Simulation summary

Within PET-MAD-S 1.6 (machine-learned potential), BaYZn (No. 123) is found to have a formation energy of -0.1 eV/atom.
Within N12, Sc2HfZnN (No. 123) is found to have a formation energy of -0.9 eV/atom.
In2Sn (No. 12) was studied in HSE06 (remark: doubtful: it relaxed to a cell whose proportions differ from the given one's by over 8%), where its formation energy equals 0.0 eV/atom.
Cd2PdPtH8 (No. 12) was studied in r2SCAN, where its formation energy equals 0.1 eV/atom.
Sc2Ru4BCSi2 (No. 38) was studied in r2SCAN, where its formation energy equals -0.6 eV/atom.
ordered Mg0.375Cd0.625S (No. 160) was studied in MS-B86bl (remark: doubtful: it includes the strain energy of another functional's geometry), where its formation energy equals -0.9 eV/atom.
Within PET-OMat-S (machine-learned potential), Ti3Co2Ir3 (No. 189) is found to have a formation energy of -0.5 eV/atom.
Within PET-OMat-S (machine-learned potential), AlSi3C3N (No. 6) is found to have a formation energy of -0.5 eV/atom.
Cd5Hg3Se4Te4 (No. 160) was studied in BLYP (remark: doubtful: it includes the strain energy of another functional's geometry), where its formation energy equals -0.4 eV/atom.
Sr2ZnSi (No. 38) was studied in PET-OMAD-S (machine-learned potential), where its formation energy equals -0.3 eV/atom.
Within PET-OMat-S+D3(BJ) (machine-learned potential), trigonal K2SiH6 is found to have a formation energy of -0.2 eV/atom.
SrCaZnBi2 (No. 36) was studied in BEEF-vdW, where its formation energy equals -0.7 eV/atom.